First-principles data

Task: estimate the rev-vdW-DF2 result for the reaction RuHCl3* → RuCl3* + H* on Al/Ru-terminated RuAl(110).
Answer: ruthenium-hydrogen distance in the activated complex (bond being broken) 2.11 Å, absolute value of the transition-state imaginary frequency, frozen slab 389 cm⁻¹, transition-state net Bader charge of the adsorbate -1.93 e and zero-point energy contribution to the forward activation barrier -0.08 eV